Computed values

Compound & Space group & Method & Density of states within about 0.2 eV of the Fermi energy [states/eV per atom] \\
\hline
SnHgSe2 & P-6m2 & DFT (r2SCAN) & 0.180 \\